compound, symmetry, system, theory, result
LaCoIrGe2, I-4m2, "neutral Ge interstitial, 25-atom cell", r2SCAN, density of states within about 0.4 eV of the Fermi level 0.505 states/eV per atom
WTi2SiC4, P3m1, "Mo substituting for W, 1 in 4", optB86b-vdW, density of states within about 0.4 eV of the Fermi level 0.355 states/eV per atom
Ta6AlGe, "Pm-3, #200", -, r2SCAN+SOC, density of states within about 0.4 eV of the Fermi level 1.011 states/eV per atom
La2RhBi4, "P-4m2, #115", "Bi-site Pb (site 2 of 3), 1 in 16", rev-vdW-DF2, density of states within about 0.4 eV of the Fermi level 0.727 states/eV per atom
IrIn2O6, Pnnm, "neutral F interstitial, 36-atom cell", PBEsol, density of states within about 0.4 eV of the Fermi level 0.525 states/eV per atom
Hf3Te2, "I4/mmm, #139", "Hf-site Na (13-fold site), 1 in 15", HSE06+D3(BJ), density of states within about 0.4 eV of the Fermi level 0.357 states/eV per atom
Mg3HfPd4, "I4/mmm, #139", "neutral C at an interstitial site, 32-atom cell", MGGAC, density of states within about 0.4 eV of the Fermi level 0.456 states/eV per atom
BaMg2AgGa, "I4mm, #107", "Ba-site La, 1 in 5", r2SCAN, density of states within about 0.4 eV of the Fermi level 0.642 states/eV per atom
TiAgCuGa, "F-43m, #216", -, r2SCAN, density of states within about 0.4 eV of the Fermi level 0.498 states/eV per atom
InCoTiS3, "P21/m, #11", "neutral Co vacancy defect, 36-atom cell", PBEsol, density of states within about 0.4 eV of the Fermi level 0.501 states/eV per atom; spin polarisation near the Fermi level -9.80 %; net spin moment of the cell 4.365 μB; largest spin moment on one atom 0.744 μB
SrAg2BiF8, "P-1, #2", "neutral F vacancy defect (next to 1 Ag), 36-atom cell", r2SCAN, density of states within about 0.4 eV of the Fermi level 0.500 states/eV per atom
HfPtPdCu, I-4m2, -, r2SCAN, density of states within about 0.4 eV of the Fermi level 0.343 states/eV per atom